Computed values

crystal & symmetry & case & functional & result \\
\hline
LiGaTeS & Pna2$_{1}$, no. 33 & temperature: 600, bands: hse06, carriers: electrons, doping: 19 & phonons at Γ and the response to a field (r2SCAN) & ε$_{s}$ (AMSET input) 8.6; ħω_po 38 meV \\
Ba$_{2}$S & P4/nmm, no. 129 & - & DFT (r2SCAN) & bulk modulus 21 GPa \\